| Formula | Symmetry | Method | Bulk modulus K [GPa] |
|---|---|---|---|
| La2InGe2 | P4/mbm, tetragonal | r2SCAN | 61 |
| TiTaNiAu | P4mm | PBEsol | 194 |